DFT results

Q: What does transition-state theory with Eckart tunneling on ωB97M-V//ωB97X-D3(BJ) give for the gas-phase silylation SiH(CH3)3 + Si2H6 → CH3SiH(CH3)SiH3 + SiH3CH3 (remark: not checked against measurements)?
A: The log10 P$_{rxn}$ (per collision, T = 100 °C, high-pressure limit) is -54.4, the log10 P$_{rxn}$ (per collision, T = 200 °C, high-pressure limit) is -44.2, the log10 P$_{rxn}$ (per collision, T = 300 °C, high-pressure limit) is -37.4 and the log10 P$_{rxn}$ (per collision, T = 400 °C, high-pressure limit) is -32.7.

Q: What does B2GP-PLYP-D3(BJ)//ωB97X-D3(BJ) give for gaseous CoI(CO)2 (name: dicarbonyliodocobalt) (remark: not checked against measurements; a ground state's spin is unsure; an electronic state is unsure)?
A: The AIE is 9.06 eV.

Task: estimate the DFT (r2SCAN) result for an In atom (neighbours O at 2.17, 2.23, 2.23, 2.25, 2.28 and 2.31 Å; nearest metal Zn at 2.89 Å; 4.71 Å from the defect) at an O vacancy (charge +1; the missing O was bonded to 1 In and 3 Zn; nearest metals In at 1.9 Å, Zn at 2.2 Å, Zn at 2.5 Å, Zn at 2.5 Å and In at 3.3 Å) in amorphous indium zinc oxide with an atomic In:Zn ratio of 1:3 (remark: not checked against measurements; a learned potential made the glass; it may ionize in a larger cell; this method's Ga and In couplings were 30 to 70% too small in two measured radicals; the isotropic part lacks core polarization; this form is never the stable one in HSE06).
Answer: isotropic hyperfine constant A$_{iso}$ of ¹¹⁵In 274 MHz, smallest-magnitude eigenvalue of the In-115 hyperfine matrix 273 MHz, ¹¹⁵In hyperfine interaction along the principal axis of second-strongest coupling 274 MHz and principal hyperfine parameter A$_{ii}$ of ¹¹⁵In (largest in magnitude) 276 MHz

Task: estimate the rev-vdW-DF2 result for a 5-layer stack of MoS2 in AbA CaC AcA BaB AbA stacking (sites lettered from the bottom, anions in capitals) (remark: not checked against measurements).
Answer: lattice constant a (taken from the isolated layer and kept fixed) 3.163 Å, interlayer binding energy per van der Waals gap 22.71 meV Å⁻², change in electrostatic potential from the bottom vacuum to the top vacuum 126.1 mV and 2D polarization P$_z$ (+z upward, normal to the layers) 1.117 pC/m

Task: estimate the r²SCAN-D4//ωB97X-D3(BJ) result for the gas-phase ion-pair formation e⁻ + Hf(EtCp)(NMe2)3 → Hf(EtCp)(NMe2)2⁺ (rearranged) + NMe2⁻ + e⁻ (remark: not checked against measurements).
Answer: thermodynamic threshold (T = 0 K) 8.13 eV

Task: estimate the transition-state theory on HSE06-D3(BJ)//r²SCAN+rVV10 result for the reaction In(CH3)3(g) + NH2* → NH(In(CH3)2)* + CH4(g) (exchange with a surface group; the two bonds swap partners) at a surface Ga atom on H/GaN(0001), with the reaction site excluded from the H coverage (H on three top atoms in four, a neighbouring Ga bears H, 1.05 nm² cell) (remark: not checked against measurements; a higher saddle may lie on the way; the saddle covers only a later part of the step; the surface rearranged as it relaxed).
Answer: base-10 logarithm of the per-site rate (s⁻¹, per free site) of barrier crossing from the gas at 1 Torr and 900 °C 4.4, base-10 logarithm of the per-site rate (s⁻¹, per free site) of barrier crossing from the gas at 1 Torr and 1100 °C 3.8, log10 k (s⁻¹) for barrier crossing starting from an intermediate, 700 °C 4.2, log10 k (s⁻¹) for barrier crossing starting from an intermediate, 900 °C 5.7 and log10 k (s⁻¹) for barrier crossing starting from an intermediate, 1100 °C 6.8

Q: What does HSE06-D3(BJ)//r²SCAN+rVV10 give for the reaction BCl3(g) + H* → BCl2* + HCl(g) (exchange with a surface group; the two bonds swap partners) at a surface Ge atom on hydrogen-covered germanium (110) surface (1.36 nm² cell) (remark: not checked against measurements)?
A: The adsorption energy prior to reaction, negative for binding is -0.37 eV, the E$_{rxn}$ (separated products vs. separated reactants) is 0.59 eV, the product-complex energy relative to the separated reactants (products adsorbed, not yet desorbed) is 0.42 eV and the desorption energy E$_{des}$ (gaseous product) is 0.17 eV.

Q: What does HSE06+rVV10 on r²SCAN+rVV10 geometries give for one Ir atom on free-standing monolayer 1H-WSe2 with one W vacancy (remark: not checked against measurements; leaving the opening costs more)?
A: The through-sheet diffusion barrier from the deepest site is 5.11 eV.

Task: estimate the RPBE result for cubic CdBa (space group Pm-3m).
Answer: a 4.354 Å
As measured, it has a = 4.213 Å (B2).

Task: estimate the r²SCAN ΔSCF on r²SCAN+rVV10 geometries result for an N atom (in C2H6N; bonded to 2 C, and to Ti of the surface) of the adsorbed product of the step HfCp(NMe2)3 → Hf(C5H5)(NMe2)2* + NMe2* on clean TiN(100) surface (coverage 0.86 per nm²) (remark: not checked against measurements; the program warned about the relaxation's electronic state; the product may have lower forms).
Answer: initial-state part of the N 1s shift (relative to N bonded to 2 C and Hf in gaseous HfCp(NMe2)3, after adding the adsorbate-free surface's work function) -0.31 eV

Task: estimate the hybrid DFT (HSE06) result for Heusler InPd$_2$Y (r2SCAN structure) (remark: the lattice has imaginary phonons at 295 K in one or more functionals).
Answer: average Fermi velocity 8.55 ×10⁵ m/s

Q: What does scalar-relativistic PBE0 give for the isolated neutral Mg–Pt diatomic system (lowest electronic state found, relative to the separate atoms) (remark: not checked against measurements; lacks spin-orbit coupling, which matters here)?
A: The energy relative to the separated atoms at R = 0.9 Å is 172.8 eV, the energy relative to the separated atoms at R = 1 Å is 109.5 eV, the energy relative to the separated atoms at R = 1.1 Å is 69.70 eV, the energy relative to the separated atoms at R = 1.2 Å is 44.11 eV, the energy relative to the separated atoms at R = 1.3 Å is 27.83 eV and the energy relative to the separated atoms at R = 1.4 Å is 17.27 eV.

Q: What does TASK give for an O vacancy near the interface of amorphous HfO2 on monolayer MoS2 (1.1 Å into the amorphous HfO2 from interface 1) (remark: one site in one model; one charge is only metastable; the defect moves or rebonds away from this site; a lower structure may be missing; the same calculation in HSE06 missed its lab check)?
A: The energy separation from the monolayer MoS$_2$ VBM up to the (+2/0) transition level is 2.93 eV.

Task: estimate the optB86b-vdW on r²SCAN geometries result for a Pt interstitial (Pt$_{i}$) in orthorhombic TiSi$_2$ (titanium disilicide) (space group Fddd) (remark: not checked against measurements).
Answer: solution energy of Pt relative to bulk Pt 1.52 eV

Task: estimate the harmonic transition-state theory on RPBE//rev-vdW-DF2 result for CHCHCHCCH* decomposition to CHCHCH* + CHC* on an Si-terminated IrSi(011) slab with axes labelled so that b < a < c.
Answer: log10 of the forward rate constant in s⁻¹ at 200 °C 0.3, log10 of the forward rate constant in s⁻¹ at 300 °C 2.7, log10 of the forward rate constant in s⁻¹ at 400 °C 4.3 and log10(k$_{rev}$/s⁻¹) at 300 °C, per site at unit coverages 4.7

Q: What does r²SCAN ΔSCF give for a hydroxyl's O at interstitial H (charge +1) in amorphous In-Ga-Zn oxide (In:Ga:Zn = 2:1:2) (remark: a learned potential made the glass; without the cell's charged background, about 0.2 eV higher per unit of positive charge; some sites aren't minima in HSE06; some sites include a lasting rearrangement of the glass)?
A: The average O 1s binding energy shift of 14 sites with respect to the O average in the defect-free film is 1.43 eV, the ΔBE(O 1s) relative to the O mean in the defect-free film (min of 14 sites) is 0.78 eV, the ΔBE(O 1s) relative to the O mean in the defect-free film (max of 14 sites) is 2.43 eV, the ΔBE(O 1s) vs. the defect-free film's O mean, avg. of the 3 sites bonded to 2 In + 1 Zn is 1.08 eV and the ΔBE(O 1s) vs. the defect-free film's O mean, avg. of the 3 sites bonded to 1 In + 1 Zn is 1.19 eV.

Task: estimate the r²SCAN-D4//ωB97X-D3(BJ) result for the gas-phase dissociative ionization e⁻ + SiMe3(iPr) → SiMe3 + iPr⁺ + 2 e⁻ (remark: not checked against measurements).
Answer: thermodynamic threshold (T = 0 K) 10.65 eV

Q: What does RPBE//rev-vdW-DF2 give for an adlayer of dmap on Si-terminated NiSi2(111) (1.54 nm² cell, dmap: 1-dimethylamino-2-propoxide) (remark: not checked against measurements; the surface itself rearranges; a forced packing, past saturation)?
A: The ΔE$_f$ per adsorbate at θ = 5.2 nm⁻² (ref. CH$_4$(g), H$_2$O(g), NH$_3$(g), H$_2$(g)) is 7.26 eV and the ΔE$_f$ per adsorbate at θ = 5.9 nm⁻² (ref. CH$_4$(g), H$_2$O(g), NH$_3$(g), H$_2$(g)) is 8.31 eV.

Task: estimate the scalar-relativistic MP2 result for the isolated neutral N–Rh diatomic system (lowest electronic state found, relative to the separate atoms) (remark: not checked against measurements).
Answer: energy relative to the separated atoms at R = 0.15 Å 10328.0 eV, energy relative to the separated atoms at R = 0.2 Å 6071.2 eV, energy relative to the separated atoms at R = 0.25 Å 3807.2 eV, energy relative to the separated atoms at R = 0.3 Å 2484.0 eV, energy relative to the separated atoms at R = 0.35 Å 1686.4 eV and energy relative to the separated atoms at R = 0.4 Å 1189.2 eV

Q: What does DFT (r2SCAN) give for an O atom (of a hydroxyl; neighbours Zn at 2.00 Å (which has 4 O), Zn at 2.03 Å (4 O), Zn at 2.04 Å (4 O); H at 0.978 Å; 0.98 Å from the defect) at interstitial H (charge +1; as a hydroxyl; nearest metals Zn at 2.3 Å, Zn at 2.6 Å, Zn at 2.6 Å, Zn at 2.7 Å and Ga at 2.8 Å) in am-InGaZnO$_4$ (remark: not checked against measurements; a learned potential made the glass; without the cell's charged background, about 0.2 eV higher per unit of positive charge; with the core hole its sign may differ)?
A: The O 1s XPS binding energy shift (initial-state approximation) referenced to the mean of all O sites in the defect-free film is 0.24 eV and the initial-state chemical shift of the O 1s XPS binding energy from the same atom's defect-free value is 0.48 eV.

Task: estimate the ωB97M-V//r²SCAN+rVV10 result for the reaction NH2* + tBuCOOH → O2CtBu* + NH3 (tBuCOOH = pivalic acid) on amorphous Si3N4 with 4.3 NH2 and 4.3 NH per nm² (1.16 nm² cell) (remark: r2SCAN+rVV10 missed its lab check on barriers; its edge-sharing tetrahedra may be unusually reactive; one patch of a glass that a learned potential made; the slab has a lower form).
Answer: E$_a$ from the adsorbed state 0.73 eV and transition-state level, with the zero of energy at the separated reactants -0.29 eV

Q: What does DD-PBE0 on HSE06 geometries give for Cl on O's site next to a vacancy of O in monoclinic ZrO2 (space group P21/c) (charge -2, spin 1/2, on the O site with 4 Zr at a mean 2.21 Å and the O site with 3 Zr at a mean 2.09 Å, about C1 symmetry, nucleus: Zr with 6 O at 2.08 to 2.28 Å, 3.28 Å from the atom with the most spin)?
A: The site spin magnetisation (Voronoi-cell integration) is 0.089 electrons.

Task: estimate the ωB97M-V/SMD//B3LYP-D4 result for the Br$_2$-induced oxidation in water of the Ga–P linkage in a Ga(OH)$_2$(H$_2$O)–PH$_2$ cluster representing GaP (3 further explicit waters, etchant at 1 mol/L, multistep oxidation) (remark: this method missed its lab check; rough, as its top isn't a saddle; the metal has fewer neighbors than in many solids, so may react far more easily than its film; the metal may hold too few waters; ωB97M-V's barriers on metals are below measured ones).
Answer: ΔG‡(25 °C, largest rise from reactants or any earlier minimum) 10.1 kJ mol⁻¹ and log10 k (Eyring, per bond, k in s⁻¹, 25 °C, 1 M etchant) 11.0

Task: estimate the HSE06-D3(BJ)//r²SCAN+rVV10 with a CCSD(T) cluster correction result for the reaction H(g) + Cl* → HCl(g) (abstraction by a radical) at a surface Ge atom next to Si on Si(001)-2x1:Cl (2.36 nm² cell) (remark: not checked against measurements).
Answer: adsorption energy prior to reaction, negative for binding -0.02 eV, E$_{rxn}$ (separated products vs. separated reactants) -0.91 eV, product-complex energy relative to the separated reactants (products adsorbed, not yet desorbed) -1.05 eV and desorption energy E$_{des}$ (gaseous product) 0.14 eV

Q: What does scalar-relativistic MP2 give for the isolated neutral B–Ir diatomic system (lowest electronic state found, relative to the separate atoms) (remark: not checked against measurements; lacks spin-orbit coupling, which matters here)?
A: The energy relative to the separated atoms at R = 0.7 Å is 191.5 eV, the energy relative to the separated atoms at R = 0.8 Å is 111.4 eV, the energy relative to the separated atoms at R = 0.9 Å is 63.61 eV, the energy relative to the separated atoms at R = 1 Å is 34.55 eV, the energy relative to the separated atoms at R = 1.1 Å is 17.38 eV and the energy relative to the separated atoms at R = 1.2 Å is 7.036 eV.

Q: What does RPBE ΔSCF on r²SCAN+rVV10 geometries give for an I atom (bonded to 3 Mo of the surface; one of 2 alike) of reacted SiH2I2 (split into Si (on Mo), 2 × H (on Mo) and 2 × I (on Mo)) on clean Mo(110) surface (coverage 0.89 per nm²) (remark: not checked against measurements; other products may be lower)?
A: The ΔE$_B$(I 3d5/2) relative to Si-bonded I in SiH$_2$I$_2$ gas with the surface's pre-adsorption work function added is -1.91 eV.

Q: What does DFT (r2SCAN) give for the B-H pair (B$_{Al}$–H$_{i}$) in AlN (aluminum nitride) (charge +1, atom: N with 1 B at 1.53 Å and 3 Al at 1.95 to 1.99 Å, 1.5 Å from the defect)?
A: The ground-state Bader charge of N is -2.33 e and the defect-induced change in the Bader charge on nitrogen is 0.07 e.

Task: estimate the DFT (PBEsol) result for Al diffusion in bulk fcc Cu (remark: the same calculation in r2SCAN missed its lab check).
Answer: activation energy for migration of the Al–vacancy pair on Cu sites 0.78 eV

Q: What does r²SCAN-D4//ωB97X-D3(BJ) give for the gas-phase ligand exchange SiF4 + SiH3N(CH3)2 → SiF3N(CH3)2 + SiH3F (remark: not checked against measurements)?
A: The activation enthalpy ΔH‡ at 298 K for the singlet pathway from isolated reactants is 32.5 kJ mol⁻¹.

Task: estimate the B3LYP-D4/C-PCM result for the intermediate in the aqueous cleavage of the In-O bond of In(OH)F(H2O)-OIn(OH)2(H2O) (a cluster model of In2O3) by HF (3 further explicit waters, etchant at 1 mol/L, a path on which the metal first binds the new group; at this point: with the bond whole and a new group other than water on the metal).
Answer: distance between the central In and the leaving O 2.188 Å

Task: estimate the rev-vdW-DF2 result for the reaction RuCp2* → Ru(cyclo[CCHCHCHCH])(Cp)* + H* on Ru(0001) precovered with 1.9 (Cp) per nm² (1.59 nm² cell).
Answer: transition-state C–H bond length for the bond being broken 1.48 Å, modulus of the imaginary harmonic frequency of the transition structure on a rigid slab 730 1/cm, net charge on the adsorbate at the saddle point (Bader partitioning) -0.21 e and ZPE difference between transition state and initial state -0.20 eV

Task: estimate the PBE0-D3(BJ)//ωB97X-D3(BJ) result for dissociative attachment of an electron to the isolated 1:1 pyridine adduct of BCl$_3$ to give the BCl$_3$⁻ anion and free pyridine (py: pyridine) (remark: not checked against measurements).
Answer: thermodynamic threshold (T = 0 K) 0.58 eV